First-principles data

Within r2SCAN+U, SrNi2(AsO4)2 (0001) (space group R-3, rhombohedral) (top layer a half layer of Sr, then O) is found to have a Ni magnetic moment (topmost sites, within atomic spheres) of 1.71 μB.
Within r2SCAN, substitutional magnesium on the copper site neighboring substitutional zinc on the copper site in cuprite (Cu2O) (remark: the host may rearrange around Mg_Cu–Zn_Cu(0); the host may rearrange around Mg_Cu–Zn_Cu(-1); at or just beyond a band edge in HSE06) is found to have a transition level ε(0/−) measured from the VBM of 1.11 eV.
Within r2SCAN+rVV10 with HSE06 band edges, F on Te's site in GaTeCl (space group Pnnm) (in the growth that favours it most) (remark: further charges may be stable) is found to have a formation energy at the VBM for charge state +1 of 0.65 eV, a formation energy at the VBM for charge state 0 of 2.04 eV and a formation energy at the VBM for charge state -1 of 3.26 eV.
Within r2SCAN, PuOsB4 (010) (space group Cmmm, orthorhombic) (top layer Pu, then 2 B) is found to have a surface energy of 2.6 J/m².
Within r2SCAN, CdGeAsP (110) (space group I2_12_12_1, orthorhombic) (top layer P, then CdGe, from the bulk band edges) is found to have an ionisation energy of 5.2 eV.
Within HSE06, La2MgO4 (101) (space group I4/mmm, tetragonal) (top layer MgO, then O, from the bulk band edges) is found to have a CBM depth below vacuum of 2.1 eV.
Within r2SCAN, CaCo2As2 (103) (space group I4/mmm, tetragonal) (top layer Co, then As) is found to have a Co magnetic moment (topmost sites, within atomic spheres) of 1.49 μB.
Substitutional tellurium on the antimony site in Ba4TiSb4 (space group P4_2/nmc, tetragonal) (in the growth regime where the defect forms most readily) was studied in r2SCAN+rVV10 with HSE06 band edges, where its ΔHf (EF = E_VBM + Eg/2) equals 0.67 eV.
Within r2SCAN, the (100) surface of B19 VPt (space group Pmma) (ending in VPt over VPt) is found to have a shift of the outer V atoms toward the vacuum, relative to the slab midplane of -0.04 Å and a shift of the outer Pt atoms toward the vacuum, relative to the slab midplane of -0.02 Å.
Substitutional hafnium on the zirconium site neighboring substitutional magnesium on the zirconium site in monoclinic ZrO2 was studied in r2SCAN, where its E_bind for Hf_Zr (q = 0) + Mg_Zr (q = 0) -> (Hf_Zr–Mg_Zr) (q = 0) (> 0 is attractive) equals 0.00 eV and its E_bind for Hf_Zr (q = 0) + Mg_Zr (q = -2) -> (Hf_Zr–Mg_Zr) (q = -2) (> 0 is attractive) equals 0.03 eV.
Within r2SCAN+rVV10 with HSE06 band edges, a carbon vacancy in C18H12Lu2O14 (space group P-1, triclinic) (2i, frac. coords. 0.13 0.45 0.08, atomic μ fixed by the host's decomposition phases) (remark: further charges may be stable) is found to have a ΔHf (EF = E_VBM + Eg/2) of 1.05 eV.
CuMg2O3 (201) (space group C2/m, monoclinic) (top layer O, then CuMg2O, from the bulk band edges) was studied in HSE06, where its ionisation energy equals 5.8 eV.
The (111) surface of Y2Ir5B4 (space group Fmmm) (ending in half a plane of Ir over Y) was studied in r2SCAN, where its E_vac − EF equals 3.9 eV.
Within r2SCAN, K2Zn(NH2)4 (110) (space group P-1, triclinic) (top layer 2 H, then H) is found to have an isotropic surface stress f (tensile positive) of 0.3 N/m.
Within r2SCAN, the V–Zr antisite pair in ZrVGe (space group I4/mmm, tetragonal) (charge: 0) is found to have a formation energy of a close antisite pair of 1.87 eV.
Bi4SeS5 (11-2) (space group C2/m, monoclinic) (top layer Bi2S2, then SeS, from the bulk band edges) was studied in r2SCAN+rVV10, where its CBM depth below vacuum equals 4.4 eV.